Computed values

HSE predicts that Sr2Mn2OTe2F2 (I4/mmm) (-1.5% uniaxial strain along [110]) (remark: without LO-TO splitting) has an ω_max(Γ) of 378 cm^-1.